DFT results

| compound | space group | case | method | remark | surface energy [J/m²] |
|---|---|---|---|---|---|
| Cd4ZnTe5 | I-4 | (100) surface, 15.2 Å film | DFT (r2SCAN) | - | 0.52 |
| Rb2PdH4 | I4/mmm | (100) surface, 12.0 Å film | r²SCAN+rVV10 | doubtful: it includes the strain energy of another functional's geometry | 0.28 |